First-principles data

Compound	Case	Theory	Remark	Result
substrate-free ZrO$_{2}$ film with a thickness of 6 cation layers, cut parallel to the (001) plane of the polar Pca21 crystal	polar axis along c, under -3% biaxial strain, 1 OH⁻ adsorbed on the positive surface and 1 H⁺ on the negative surface per 25 Å² cell	HSE06 on r²SCAN+rVV10 geometries	not checked against measurements; sensitive to the arrangement of H; the k-mesh can miss a band edge	electron affinity (from the bulk band edge, polarization's positive face) 1.94 eV; electron affinity (from the bulk band edge, polarization's negative face) 2.64 eV
a free-standing (001) film of 7 cation layers cut from monoclinic (P21/c) Hf0.5Zr0.5O2	Hf and Zr in alternate planes, bare	one-shot HSE06 on r²SCAN+rVV10 orbitals and geometries	not checked against measurements; the k-mesh can miss a band edge	electron affinity (from the bulk band edge, face with the higher vacuum level) 2.96 eV; electron affinity (from the bulk band edge, face with the lower vacuum level) 2.84 eV
free-standing (110) slab of tetragonal (P42/nmc) HfO$_{2}$ with 5 cation layers	clean slab with symmetry constraints, indexed to a 3.6 × 3.6 × 5.2 Å bulk cell	r²SCAN+rVV10	not checked against measurements; keeps its phase only while its symmetry is held; the k-mesh can miss a band edge	electron affinity (from the bulk band edge, mean of both faces) 3.11 eV